First-principles data

Task: estimate the r2SCAN result for a (001)-oriented surface of Ho2NiSn6 (Cmmm) (top layer a half layer of Ho2Sn2, then NiSn4).
Answer: specific surface energy 1.11 J/m²

Q: What does r2SCAN give for a (010)-oriented surface of CaIrZn2 (Cmcm) (top layer Ca, then 2 Zn)?
A: The specific surface energy is 0.79 J/m².

Q: What does r2SCAN give for a (111)-oriented surface of C15 Laves phase CeIr2 (top layer a half layer of Ir, then Ce)?
A: The specific surface energy is 1.83 J/m².

Q: What does r2SCAN give for a (010)-oriented surface of La2Y3Ni2 (C2/m) (top layer La2Y3Ni2, then La2Y3Ni2)?
A: The specific surface energy is 1.07 J/m².

Q: What does r2SCAN give for a (010)-oriented surface of BaPdSi2 (Pmmn) (top layer Si, then BaPd)?
A: The specific surface energy is 0.97 J/m².

Q: What does r2SCAN give for a (100)-oriented surface of C15 CaPt2 (top layer a half layer of Ca, then 2 Pt)?
A: The specific surface energy is 1.38 J/m².

Task: estimate the r2SCAN result for a (102)-oriented surface of SrZnPF (P4/nmm) (top layer ZnF, then SrP).
Answer: specific surface energy 0.60 J/m²

Q: What does r2SCAN give for a (111)-oriented surface of Sc6Sn2C (Fm-3m) (top layer Sc3Sn, then C)?
A: The specific surface energy is 1.06 J/m².

Task: estimate the r2SCAN+rVV10 result for a (10-11)-oriented surface of La2Al2I (P63/mmc) (top layer La, then Al).
Answer: specific surface energy 1.16 J/m²

Q: What does r2SCAN give for the (110) surface of MgRu2Ga2 (P4/mbm) (ending in half a plane of Mg over Ru)?
A: The specific surface energy is 1.75 J/m².

Q: What does r2SCAN give for a (100)-oriented surface of double perovskite Ba2NiOsO6 (top layer a half layer of Ba2O2, then NiOsO4)?
A: The specific surface energy is 1.22 J/m².

Task: estimate the r2SCAN result for the (110) surface of AuIn2 (Fm-3m) (ending in half a plane of AuIn2 over AuIn2).
Answer: specific surface energy 0.71 J/m²